Formula; Symmetry; System; Method; Cell volume per atom [Å³/atom]
hexagonal EuRh6GeSi3; #187; -; PBE+U; 15.2
CuAu-ordered GaAlN2; P-4m2; -1% uniaxial strain along [001]; DFT (r2SCAN); 10.9
orthorhombic SiGe; #44; -; DFT-PBEsol; 21.3
trigonal Ge2Y2Te5; #164; (0001) biaxial strain, ε = +0.75%; rVV10; 32.5